DFT results

Crystal	Symmetry	Case	Method	Remark	Result
wurtzite AlN	P63mc	Hf on Al's site next to a vacancy of Al, in its lowest form at each charge	HSE06	not checked against measurements	algebraically smallest eigenvalue of Pij, the elastic dipole tensor, in the 0 charge state (positive if the crystal expands) 2.9 eV; P2 (q = 0), elastic dipole tensor eigenvalue with P1 ≤ P2 ≤ P3 (positive for expansion) 18.9 eV; largest principal value of the elastic dipole tensor in charge state 0 (positive for lattice expansion) 19.1 eV
surface dissociation step C2H5* + * → C2H4* + H* on Co/Si-terminated CoSi2(110)	-	-	RPBE//rev-vdW-DF2	not checked against measurements	reaction energy at infinite separation of the adsorbed species 0.00 eV